DFT results

Within PBEsol, TaNbO5 in Pmc21 (+1.2% biaxial strain in the (010) plane) is found to have a volume of 17.7 Å³/atom.

GaAlNAs in Pmm2, No. 25 (+0.75% [100] uniaxial strain) was studied in LDA, where its mean Fermi velocity equals 3.971 10⁵ m/s, its energy relative to the unstrained cell equals 0.271 meV/atom and its uniaxial stress, positive in tension equals 0.527 GPa.

Within PET-OMat-S (machine-learned potential), HfZrTi2Mo8 in P3m1 is found to have a bulk modulus of 188 GPa.

Within PBEsol, HfZr2TiO8 in C222, No. 21 ((001) biaxial strain, ε∥ = +3%, ε⊥ = 0) (remark: doubtful) is found to have a hole mass (harmonic mean over directions) of 3.585 m_e.

Within PBEsol, LiMg14SbO16 in P4/mmm, No. 123 ((110) biaxial strain, ε∥ = +1.5%, ε⊥ = 0) is found to have a mean distance to the nearest neighbour of 2.077 Å, a shortest distance from Sb to its first shell of neighbours of 2.173 Å and a longest distance from Sb to its first shell of neighbours of 2.251 Å.

Within PBEsol, BaSrF4 in P4/mmm, No. 123 (remark: without LO-TO splitting) is found to have a highest zone-center phonon frequency of 337 cm-1.

Within HSE06+D3(BJ), Al4PAs3 in Cm (on the lattice of Ga4PAs3) is found to have a calculated smallest direct gap of 2.472 eV.

ScYN2 in P3m1 was studied in PBEsol, where its hole mass (harmonic mean over directions) equals 0.435 m_e, its shear modulus (Hill average) equals 50.90 GPa, its Young's modulus (Hill average) equals 136.3 GPa, its elastic constant C11 equals 193.9 GPa and its elastic constant C12 equals 150.3 GPa.

Within PBE, RuCo2NiSi8 in R3m, No. 160 (-2% [0001] uniaxial strain) is found to have a lattice constant a of 3.833 Å, a lattice constant c of 37.89 Å, a density of 5.191 g/cm³, a mean distance to the nearest neighbour of 2.308 Å, a shortest distance from Co to its first shell of neighbours of 2.246 Å and a longest distance from Co to its first shell of neighbours of 2.348 Å.

Within HSE06, Pb2ZrTiO6 in P4mm, No. 99 (under biaxial strain of -3% in the (001) plane) is found to have a calculated smallest direct gap of 3.869 eV.

PbTiO2S in P4/mmm, No. 123 (pressurized to 7.5 GPa) was studied in HSE06, where its calculated smallest direct gap equals 0.557 eV.

Within LDA, InGaN2 in R-3m, No. 166 (remark: doubtful: it includes the strain energy of another functional's geometry) is found to have a formation energy of -0.30 eV/atom.